crystal & space group & system & method & remark & result \\
\hline
AlB2-type yttrium diboride & - & r2SCAN structure & DFT (PBEsol) & - & (ρ₀λ)_a, constant mean free path 10.3 ×10⁻¹⁶ Ω m²; ρλ along the c axis at constant λ 14.3 ×10⁻¹⁶ Ω m²; ρλ product (constant mean free path, from the direction-averaged conductivity) 11.4 ×10⁻¹⁶ Ω m² \\
monoclinic Ca5Au4 & P2_1/c & r2SCAN structure, axes c < a < b & DFT (PBEsol) & - & ρλ product (constant mean free path, from the direction-averaged conductivity) 25.8 ×10⁻¹⁶ Ω m² \\
tetragonal V8N & P4_2/mnm & r2SCAN structure & LAK & - & (ρ₀λ)_a, constant mean free path 13.8 ×10⁻¹⁶ Ω m²; ρλ along the c axis at constant λ 6.07 ×10⁻¹⁶ Ω m²; ρλ product (constant mean free path, from the direction-averaged conductivity) 9.69 ×10⁻¹⁶ Ω m² \\
hexagonal Os2B3 & P6_3/mmc & r2SCAN structure & DFT (r2SCAN) & - & (ρ₀λ)_a, constant mean free path 13.5 ×10⁻¹⁶ Ω m²; ρλ along the c axis at constant λ 23.9 ×10⁻¹⁶ Ω m²; ρλ product (constant mean free path, from the direction-averaged conductivity) 15.8 ×10⁻¹⁶ Ω m² \\
monoclinic cobalt diantimonide & - & r2SCAN structure, axes b < a < c & DFT (PBEsol) & - & ρλ product (constant mean free path, from the direction-averaged conductivity) 94.0 ×10⁻¹⁶ Ω m² \\
tetragonal CaPd2Si2 & I4/mmm & r2SCAN structure & r²SCAN + spin-orbit coupling & - & (ρ₀λ)_a, constant mean free path 10.9 ×10⁻¹⁶ Ω m²; ρλ along the c axis at constant λ 11.8 ×10⁻¹⁶ Ω m²; ρλ product (constant mean free path, from the direction-averaged conductivity) 11.2 ×10⁻¹⁶ Ω m² \\
LaIr3B2 & P6/mmm & r2SCAN structure & DFT (PBEsol) & - & (ρ₀λ)_a, constant mean free path 22.6 ×10⁻¹⁶ Ω m²; ρλ along the c axis at constant λ 10.1 ×10⁻¹⁶ Ω m²; ρλ product (constant mean free path, from the direction-averaged conductivity) 16.0 ×10⁻¹⁶ Ω m² \\
tetragonal KCu2Se2 & I4/mmm & r2SCAN structure & hybrid DFT (HSE06) & - & (ρ₀λ)_a, constant mean free path 17.5 ×10⁻¹⁶ Ω m²; ρλ along the c axis at constant λ 155 ×10⁻¹⁶ Ω m²; ρλ product (constant mean free path, from the direction-averaged conductivity) 24.8 ×10⁻¹⁶ Ω m² \\
tetragonal Sc2MgGa2 & P4/mbm & r2SCAN structure & LAK & - & (ρ₀λ)_a, constant mean free path 21.0 ×10⁻¹⁶ Ω m²; ρλ along the c axis at constant λ 11.3 ×10⁻¹⁶ Ω m²; ρλ product (constant mean free path, from the direction-averaged conductivity) 16.3 ×10⁻¹⁶ Ω m² \\
hexagonal Au2InGa2 & P6_3/mmc & - & LAK & not checked against measurements & (ρ₀λ)_a, constant mean free path 10.5 ×10⁻¹⁶ Ω m²; ρλ along the c axis at constant λ 20.4 ×10⁻¹⁶ Ω m²; product of bulk resistivity and electron mean free path, averaged over current directions, with constant mean free path 12.5 ×10⁻¹⁶ Ω m² \\
orthorhombic Rh2Sb & Pnma & r2SCAN structure, axes b < a < c & DFT (r2SCAN) & - & (ρ₀λ)_a, constant mean free path 27.8 ×10⁻¹⁶ Ω m²; (ρ₀λ)_b, constant mean free path 21.3 ×10⁻¹⁶ Ω m²; ρλ along the c axis at constant λ 17.9 ×10⁻¹⁶ Ω m²; ρλ product (constant mean free path, from the direction-averaged conductivity) 21.6 ×10⁻¹⁶ Ω m² \\
orthorhombic TaNiGe & Pnma & r2SCAN structure, axes b < a < c & DFT (PBEsol) & - & (ρ₀λ)_a, constant mean free path 13.8 ×10⁻¹⁶ Ω m²; (ρ₀λ)_b, constant mean free path 23.8 ×10⁻¹⁶ Ω m²; ρλ along the c axis at constant λ 23.3 ×10⁻¹⁶ Ω m²; ρλ product (constant mean free path, from the direction-averaged conductivity) 19.0 ×10⁻¹⁶ Ω m² \\